{"compound": "PtOF₂", "system": "selenium-for-fluorine substitution (2-fold site) in a sheet, sublattice concentration 1/16", "method": "DFT (r2SCAN)", "remark": "doubtful", "electron affinity (EA) [eV]": 7.25}
{"compound": "ordered AlAs₀.₅Sb₀.₅(010) surface", "space_group": "Pmc2₁", "system": "7.2 Å thick", "method": "DFT (r2SCAN)", "electron affinity (EA) [eV]": 3.90}
{"compound": "LaCu₂InO₄(11-20) surface", "space_group": "P-3m1", "system": "9.0 Å thick", "method": "DFT-PBEsol", "electron affinity (EA) [eV]": 3.48}
{"compound": "HgZnTe2", "space_group": "Pna21", "system": "(100) surface, 3.8 Å film", "method": "DFT-PBEsol", "electron affinity (EA) [eV]": 3.74}
{"compound": "Ca2NCl", "space_group": "P63/mmc", "system": "(11-20) surface, 9.0 Å film", "method": "r²SCAN+D3(BJ)", "remark": "doubtful: the result may owe much to the strain of another method's geometry", "electron affinity (EA) [eV]": 1.65}
{"compound": "strontium oxide(10-11) surface", "space_group": "P6₃/mmc", "system": "6.0 Å thick", "lab value": "SrO (Fm-3m): electron affinity 1 eV", "method": "hybrid DFT (HSE06)", "electron affinity (EA) [eV]": 2.39}
{"compound": "SrPb2O2Cl2", "space_group": "C2/m", "system": "sheet, 3 layers", "method": "TASK", "electron affinity (EA) [eV]": 2.12}
{"compound": "V₂Cr₂GaSe₈(110) surface", "space_group": "Imm2", "system": "5.0 Å thick", "method": "HSEsol", "remark": "doubtful: this k-mesh is coarse for a metal", "electron affinity (EA) [eV]": 5.21}
{"compound": "NaCuBrI", "space_group": "P3m1", "system": "(11-20) surface, 8.7 Å film", "method": "hybrid DFT (HSE06)", "electron affinity (EA) [eV]": 2.32}
{"compound": "ordered Ba₀.₅Ca₁.₅Ge(110) surface", "space_group": "Pmc2₁", "system": "8.6 Å thick", "method": "HISS+SOC", "electron affinity (EA) [eV]": 2.02}
{"compound": "Sr2HfS4", "space_group": "Pbam", "system": "(100) surface, 14.6 Å film", "method": "optPBE-vdW", "electron affinity (EA) [eV]": 3.92}
{"compound": "Mg₂Pb₂SnS₅(11-20) surface", "space_group": "R3m", "system": "7.9 Å thick", "method": "DFT-PBEsol", "remark": "doubtful: the cells may differ in a second way, such as a distortion that only some of them made, so their differences needn't come from the stated change", "electron affinity (EA) [eV]": 3.35}